DFT results

compound	symmetry	theory	frequency of the lowest Γ-point optical mode (negative values denote imaginary frequencies) [cm⁻¹]
orthorhombic Zr2AuGa	#65	HSE	64.26